| formula | space group | case | functional | E_surf [J/m2] |
|---|---|---|---|---|
| CoNi3Si8 | Pm-3m | (100) surface, no spin | r2SCAN | 1.95 |